1. CFKO3Sr (space group P-6m2, #187), +3% axial strain in the [0001] direction: LDA electron effective mass 0.58 mₑ
2. GeO8Si2Zr (space group P3m1, #156): revTPSS electron effective mass 0.66 mₑ
3. HfO9Pb3Zr2 (space group Cmmm, #65): PBE (remark: doubtful) electron effective mass 0.29 mₑ
4. GaInO3 (space group R32, #155): PBEsol electron effective mass 0.18 mₑ
5. Na2Mg2CS (space group P4mm), -1.5% biaxial strain in the (001) plane: PBEsol electron effective mass 0.18 mₑ
6. AsGaIn2P2 (space group Imm2, #44): mBJ electron effective mass 0.11 mₑ
7. ScInAlN3 (space group P3m1): LDA electron effective mass 0.52 mₑ
8. CaO6SnSrTi (space group I-4, #82), (100) plane strained biaxially by -1.5%: PBE (remark: doubtful) electron effective mass 0.74 mₑ